First-principles data

Crystal; Space group; Method; Result
Sr2FeWO6; P21/c; r²SCAN+U; "stiffness matrix element C11 222 GPa; stiffness matrix element C12 94.0 GPa; stiffness matrix element C13 127 GPa; stiffness matrix element C22 190 GPa; stiffness matrix element C23 109 GPa; stiffness matrix element C33 228 GPa"
ZrCu2Zn; P63/mmc; r²SCAN; "stiffness matrix element C11 213 GPa; stiffness matrix element C12 104 GPa; stiffness matrix element C13 85.2 GPa; stiffness matrix element C33 239 GPa; stiffness matrix element C44 50.0 GPa"
BaAgCrSe3; P21/m; r²SCAN; "stiffness matrix element C44 29.4 GPa; stiffness matrix element C55 21.2 GPa; stiffness matrix element C66 38.1 GPa; stiffness matrix element C15 -6.2 GPa; stiffness matrix element C25 -3.2 GPa; stiffness matrix element C35 8.8 GPa"
Sc2Mg2PdPt2Zn; P-4m2; r²SCAN; "stiffness matrix element C11 183 GPa; stiffness matrix element C12 60.8 GPa; stiffness matrix element C13 102 GPa; stiffness matrix element C33 142 GPa; stiffness matrix element C44 62.2 GPa; stiffness matrix element C66 21.2 GPa"
C14H14CuN4O8; P-1; r²SCAN+rVV10; "stiffness matrix element C11 54.1 GPa; stiffness matrix element C12 9.8 GPa; stiffness matrix element C13 26.3 GPa; stiffness matrix element C22 40.7 GPa; stiffness matrix element C23 14.0 GPa; stiffness matrix element C33 43.0 GPa"
Ca2YMgS4; P2/m; r²SCAN; "stiffness matrix element C44 58.8 GPa; stiffness matrix element C55 55.9 GPa; stiffness matrix element C66 47.5 GPa; stiffness matrix element C15 -11.2 GPa; stiffness matrix element C25 12.2 GPa; stiffness matrix element C35 1.1 GPa"
Ca4Ni3CoSi8O24; P2; r²SCAN+U; "stiffness matrix element C11 242 GPa; stiffness matrix element C12 67.2 GPa; stiffness matrix element C13 82.3 GPa; stiffness matrix element C22 185 GPa; stiffness matrix element C23 93.9 GPa; stiffness matrix element C33 238 GPa"
Ti5Rh4Ir; P4/mmm; r²SCAN; "stiffness matrix element C11 326 GPa; stiffness matrix element C12 120 GPa; stiffness matrix element C13 161 GPa; stiffness matrix element C33 292 GPa; stiffness matrix element C44 60.7 GPa; stiffness matrix element C66 53.8 GPa"
Ti5TaC3; C2/m; r²SCAN; "stiffness matrix element C44 103 GPa; stiffness matrix element C55 153 GPa; stiffness matrix element C66 97.9 GPa; stiffness matrix element C15 -9.9 GPa; stiffness matrix element C25 9.9 GPa; stiffness matrix element C35 -1.5 GPa"
SrMgRu2O8; P-3m1; r²SCAN; "stiffness matrix element C11 95.8 GPa; stiffness matrix element C12 56.4 GPa; stiffness matrix element C13 37.6 GPa; stiffness matrix element C33 86.9 GPa; stiffness matrix element C44 14.6 GPa; stiffness matrix element C14 5.5 GPa"
Ba11Cd6Sb12; C2/m; r²SCAN+rVV10; "stiffness matrix element C11 63.3 GPa; stiffness matrix element C12 24.1 GPa; stiffness matrix element C13 16.6 GPa; stiffness matrix element C22 76.4 GPa; stiffness matrix element C23 18.4 GPa; stiffness matrix element C33 58.1 GPa"
ScMg2Pd3; P4/mmm; r²SCAN; "stiffness matrix element C11 122 GPa; stiffness matrix element C12 98.9 GPa; stiffness matrix element C13 103 GPa; stiffness matrix element C33 108 GPa; stiffness matrix element C44 47.2 GPa; stiffness matrix element C66 63.5 GPa"